* the reaction CH2N* → CH2* + N* on Ru(10-15): RPBE//rev-vdW-DF2 (remark: not checked against measurements) Δ$_{r}$E for separately adsorbed species -0.48 eV
* dehydrated a-SiO$_{2}$ (1.4 free OH nm⁻², strained and exposed Si), reaction AsH3 → AsH2* + H* (opening one of the surface's Si-O bonds), cell footprint 1.45 nm²: ωB97M-V//r2SCAN+rVV10 (remark: not checked against measurements; one patch of a glass that a learned potential made; the slab has a lower form) E(adsorbed products) − E(separated reactants) -0.69 eV
* the reaction MoHOCl3* + H* → MoOCl3* + H2* on Mo(110): rev-vdW-DF2 (remark: this method puts whole depositions too far uphill) Δ$_{r}$E for separately adsorbed species 0.46 eV
* the reaction CCO* → C2* + O* on Rh(111): RPBE//rev-vdW-DF2 (remark: not checked against measurements) Δ$_{r}$E for separately adsorbed species 1.34 eV